Simulation summary

[r2SCAN+U+rVV10] Cl6KNiTl (space group P-31c): Weiss constant θ = -0.84 K
[r2SCAN+U+rVV10] Cl4FrKMn (space group P21/m): Weiss constant θ = -3.3 K